Simulation summary

beta-Ga2Se3 (Cc), +1.6% biaxial strain in the (001) plane
functional: r2SCAN meta-GGA
total (electronic + ionic) dielectric constant: 10.4

SrBaSe₂O₆ (R3̄, #148), uniaxially strained by +1.5% along [11̄00]
functional: DFT (PBEsol)
total (electronic + ionic) dielectric constant: 11.4

Na2HgGeSSe3 (Cm)
functional: DFT (PBEsol)
remark: doubtful
total (electronic + ionic) dielectric constant: 12.9

francium aluminum sulfide FrAlS₂ (C2/c, #15), using the FrGaS₂ cell parameters
functional: DFT (PBEsol)
total (electronic + ionic) dielectric constant: 8.1